Compound & Space group & Case & Theory & Result \\
\hline
orthorhombic Ta3Ti & Cmcm, #63 & - & DFT (LDA) & calculated band gap 0.00 eV \\
monoclinic Be2LiNa3S4 & Cm, #8 & - & DFT-PBEsol & transverse speed of sound in a polycrystal 2.321 km/s; elastic Debye temperature 301.3 K \\
monoclinic AlO4Ta & P2/c, #13 & - & MN15-L & calculated smallest direct gap 4.842 eV \\
monoclinic Br4In2NaRb & P2/m, #10 & with the lattice vectors of KNaIn2Br4 & LDA (VWN) & calculated band gap 2.01 eV \\